Q: What does PBE0-D3(BJ)//ωB97X-D3(BJ) give for gaseous Mo(O)HCl (name: chlorohydridooxomolybdenum) (remark: not checked against measurements)?
A: The vertical IE is 9.70 eV, the adiabatic ionisation energy to the rearranged cation is 8.41 eV, the vertical EA is 1.51 eV, the adiabatic electron affinity is 1.58 eV and the vertical electron detachment energy of the anion is 1.64 eV.

Q: What does DFT-r2SCAN give for 90° Shockley partial dislocation with an K interstitial in elemental silicon (space group Fd3̄m, no. 227) (Burgers vector 1/6⟨112⟩, line along ⟨110⟩, glide plane (111), core structure: glide set, with the double-period reconstruction, one defect per 15.4 Å of line)?
A: The nearest-neighbor distance of K at the dislocation core, charge state +1 is 2.77 Å, the net atomic charge of K at the dislocation core from Löwdin population analysis, charge state +1 is 0.83 e, the core-centre distance of the minimum-energy site, charge +1 is 1.9 Å and the ΔV/V (Voronoi) of its most favorable site in the clean core (q = +1) is 3.4 %.

Task: estimate the r2SCAN+rVV10 result for polar orthorhombic (Pca21) HfO2 with Ca on 3.12% of the cation sites and compensating vacancies on 1.56% of the O sites ((111) film at +2% biaxial strain, one quasi-random Hf31CaO63 cell, uniform polarization reversal through the tetragonal structure) (remark: the tetragonal structure is no minimum here, so the path may pass by others).
Answer: average anion displacement relative to the cations 0.494 Å and effective charge of an anion over its travel -1.94 e

Task: estimate the transition-state theory on r2SCAN+rVV10 result for the reaction Si-O + HBr → Si-Br + H-O of one molecule with one Si-O bond in phosphosilicate glass with one P to eight Si (modelled as Si32P4O74) (at one 1.62 Å bond picked as typical, with the attacked Si bonded to 4 O, and the leaving O to 2 Si at an angle of 148° to the bond) (remark: not checked against measurements; the glass is a bond-switching model; rough, as the saddle's unstable mode wasn't resolved; no tunnelling or back reaction).
Answer: log₁₀(k0/s⁻¹) at 900 °C, with the zero-point term absorbed into the prefactor k0 11.9

Task: estimate the HSE06 on r2SCAN+rVV10 geometries result for the 180° domain wall on (11-20) in wurtzite CuBr (the armchair inversion boundary, at +3% biaxial strain across the polar axis) (remark: not checked against measurements).
Answer: domain wall formation energy per unit area 73.5 mJ/m² and activation energy per unit area for moving the entire domain wall one step 23.0 mJ/m²

Task: estimate the DFT-HSE06 result for F interstitial in amorphous In-Ga-Zn-O (In:Ga:Zn = 10:1:1) (site average, EF at the conduction-band edge, referenced to ½F₂) (remark: a learned potential made the glass; not checked against measurements).
Answer: formation energy in charge state -1 -2.78 eV

Q: What does PBEsol ΔSCF on r2SCAN+rVV10 geometries give for a C atom (in C2H5Al; bonded to 2 H, C and Al) of the adsorbed product of the step N-H* + N-AlEt2* → (N)2AlEt* + C2H6 (earlier: AlEt3 monomer binds at N-H and loses Et as C2H6) on AlN(101̄0) with one NH₂ on each surface Al atom and one H on each surface N atom (adsorbed at an areal density of 1.08/nm²) (remark: not checked against measurements; the product may have lower forms)?
A: The C 1s BE shift from C bound to 2 H, C and Al in gas-phase TEAl is -1.47 eV.

Task: estimate the HSE06 on r2SCAN geometries result for Si₃Ge:Ga (P-4m2, [Ga] = 7.5×10²⁰ cm⁻³, 2.08% of Si sites) (ordered alloy, periodic array of neutral dopants, site beside 2 Si and 2 Ge, at the undoped r2SCAN lattice, site symmetry mm2, no spin-orbit coupling) (remark: not checked against measurements; another form is close in energy, and other methods may prefer it).
Answer: energy of the conduction valley at 0.33 of the way from Γ to Z relative to the band edge (undoped host) 0.179 eV and change on doping in the energy of the conduction valley at 0.33 of the way from Γ to Z relative to the band edge -0.001 eV

Q: What does DFT-r2SCAN give for wurtzite ZnO with Mg on 33.3% of the cation sites ((0001) film at -3% biaxial strain, one quasi-random Zn32Mg16O48 cell, lowest unconstrained path found for polarization reversal in 48 formula units) (remark: not checked against measurements)?
A: The transition-state energy for polarization switching, relative to the initial polar state is 65.5 meV per formula unit.

Q: What does rev-vdW-DF2 give for the reaction Ta(CH3)3Cl2* → Ta(CH3)2Cl2* + CH3* on N-terminated ε-TaN(10-11) (remark: it probably has a faster way to split; further bonds break past the saddle)?
A: The length of the breaking Ta-C bond in the transition state is 2.99 Å, the magnitude of the imaginary vibrational wavenumber at the saddle point, slab kept rigid is 8 1/cm, the net atomic Bader charges summed over the adsorbate in the transition state is -0.53 e and the ZPE difference between transition state and initial state is -0.02 eV.

Q: What does transition-state theory on r2SCAN+rVV10 give for a single Rh adatom on clean GaAs(110) (remark: this method missed its lab check on barriers; it lies within the top layers, so is no ordinary adatom)?
A: The jump rate per path in the next-easiest direction after the easiest at 25 °C is 3.4e-19 s⁻¹, the jump rate per path in the next-easiest direction after the easiest at 100 °C is 5.1e-13 s⁻¹, the jump rate per path in the next-easiest direction after the easiest at 250 °C is 5.6e-06 s⁻¹ and the jump rate per path in the next-easiest direction after the easiest at 400 °C is 0.045 s⁻¹.

Q: What does scalar-relativistic LDA give for a pair of neutral Br and I atoms in vacuum (energies in the center-of-mass system, classical scattering by the repulsive branch of the lowest state identified) (remark: not checked against measurements)?
A: The transport cross section at 100 eV is 5.28 Å², the transport cross section at 300 eV is 3.28 Å², the transport cross section at 1000 eV is 1.80 Å² and the transport cross section at 3000 eV is 0.940 Å².

Q: What does HISS give for a hydrogen interstitial defect adjacent to a fluorine interstitial defect (Hᵢ–Fᵢ) in indium gallium zinc oxide (space group P2/m, no. 10) (cation-ordered structure, total magnetic moment 1 μB for q = +1 and 0 μB for q = 0) (remark: the same atoms are lower as another defect; such values missed their lab check)?
A: The Franck–Condon relaxation energy in charge state +1 after a vertical transition from charge state 0 is 1.27 eV, the mean number of phonons emitted (Huang–Rhys factor) on relaxing in charge state +1 from the charge 0 geometry is 39, the ħω_eff, charge state q = +1, along the +1/0 configuration coordinate is 29 meV, the Franck–Condon relaxation energy in charge state 0 after a vertical transition from charge state +1 is 1.53 eV, the mean number of phonons emitted (Huang–Rhys factor) on relaxing in charge state 0 from the charge +1 geometry is 42 and the ħω_eff, charge state q = 0, along the +1/0 configuration coordinate is 33 meV.

Q: What does binary-encounter-Bethe (BEB) theory on Hartree-Fock orbitals with an ωB97M-V threshold give for gaseous Me2NNH2 (name: 1,1-dimethylhydrazine) (remark: not checked against measurements)?
A: The k_ion (Maxwellian electrons, kBT = 2 eV) is 2.8e-16 m³/s, the k_ion (Maxwellian electrons, kBT = 3 eV) is 2e-15 m³/s, the k_ion (Maxwellian electrons, kBT = 5 eV) is 1.2e-14 m³/s and the k_ion (Maxwellian electrons, kBT = 10 eV) is 6.6e-14 m³/s.

Q: What does scalar-relativistic CCSD(T) give for an isolated pair of neutral Mn and In atoms (lowest electronic state found, relative to the separate atoms) (remark: not checked against measurements)?
A: The interaction energy at a separation of 2.4 Å is 0.208 eV and the interaction energy at a separation of 2.6 Å is -0.188 eV.

Task: estimate the DFT-PBEsol result for cobalt incorporated on the aluminum sublattice (CoAl) in zirconium trialuminide (space group I4/mmm, no. 139) (Al on 4e sites, Al3Zr prototype (D0_23)).
Answer: Co defect site moment along the supercell's total magnetic moment 1.15 Bohr magnetons